[PBE] orthorhombic PtPdSnSi in Pmc2_1, at the lattice parameters of PtPdGeSi: average DOS within approximately ±0.2 eV of the Fermi level = 0.204 states/eV per atom
[LDA] monoclinic WMo2AlN4 in Cm, +2.25% biaxial strain parallel to (001): average DOS within approximately ±0.2 eV of the Fermi level = 0.385 states/eV per atom
[PBE] hexagonal Co2Ti2SiGe in P-6m2, at the lattice parameters of Co2Ni2SiGe: average DOS within approximately ±0.2 eV of the Fermi level = 0.895 states/eV per atom, spin polarization near the Fermi level = -4.04 %, largest single-site spin moment (m_max) = 0.783 Bohr magnetons
[PBE+D3(BJ)] VAsBr in P3m1: average DOS within approximately ±0.2 eV of the Fermi level = 0.714 states/eV per atom, average band velocity magnitude at EF = 2.242 10⁵ m/s, spin polarization near the Fermi level = 21.09 %, largest single-site spin moment (m_max) = 0.674 Bohr magnetons
[PBEsol] D023 ZrAl3 in I4/mmm: average DOS within approximately ±0.2 eV of the Fermi level = 0.273 states/eV per atom
[PBE+D3(BJ)] InTe in Fm-3m: average DOS within approximately ±0.2 eV of the Fermi level = 0.471 states/eV per atom, average band velocity magnitude at EF = 9.833 10⁵ m/s
[MS2] hexagonal Nb5CN4 in P-6m2, at a pressure of 12 GPa: average DOS within approximately ±0.2 eV of the Fermi level = 0.271 states/eV per atom
[PBEsol] trigonal IrAgCu in P3m1, at the lattice parameters of CoAgCu: average DOS within approximately ±0.2 eV of the Fermi level = 0.675 states/eV per atom
[LDA] cubic La3Sn in Pm-3m: average DOS within approximately ±0.2 eV of the Fermi level = 1.305 states/eV per atom
[PBEsol] cubic Hf3TiN4 in Pm-3m: average DOS within approximately ±0.2 eV of the Fermi level = 0.363 states/eV per atom, G_VRH = 179.8 GPa, polycrystalline Young's modulus (Hill) = 447.4 GPa, elastic tensor component C11 = 660.4 GPa, elastic tensor component C12 = 107.3 GPa, elastic tensor component C44 = 133.8 GPa
[PBE] cubic NiSi2 in Fm-3m: average DOS within approximately ±0.2 eV of the Fermi level = 0.302 states/eV per atom, average band velocity magnitude at EF = 6.913 10⁵ m/s, G_VRH = 48.82 GPa, polycrystalline Young's modulus (Hill) = 131.5 GPa, elastic tensor component C11 = 180.8 GPa, elastic tensor component C12 = 124.8 GPa
[PBEsol] rock-salt LuSe in Fm-3m: average DOS within approximately ±0.2 eV of the Fermi level = 0.491 states/eV per atom, average band velocity magnitude at EF = 8.355 10⁵ m/s